Calculated properties

PdSeO3 (space group P21/m) (-2.4% biaxial strain in the (001) plane, other dimensions held) was studied in r2SCAN+rVV10, where its strain energy E_s equals 4.216 meV per atom and its direction-averaged in-plane stress σ_ip (positive for tension) equals -2.023 GPa.
Within r²SCAN, PuCl3 (space group P63/m) is found to have a net spin moment of 1.25 μ_B/atom.
Cd5S2Te3 (space group I-4m2, No. 119) was studied in r²SCAN, where its calculated density equals 5.413 g/cm³, its mean NN distance equals 2.701 Å, its cell length a equals 4.482 Å, its cell parameter along the c axis equals 30.82 Å and its mean distance between the cadmium site and the 4 closest atoms equals 2.725 Å.
Within PBEsol, KNaCdTe2 (space group I-4m2, No. 119) is found to have a single-crystal elastic constant C13 of 9.80 GPa, a single-crystal elastic constant C33 of 35.06 GPa, a single-crystal elastic constant C44 of 0.92 GPa and an isotropic Poisson ratio (VRH) of 0.382.